{"compound": "Zn2Mg5As2Te4", "space_group": "P-3m1, no. 164", "method": "HSE06 hybrid DFT", "calculated min. direct gap [eV]": 1.65}
{"compound": "GeAs2Te4", "space_group": "P6_3mc, no. 186", "method": "HSE06 hybrid DFT", "calculated min. direct gap [eV]": 0.57}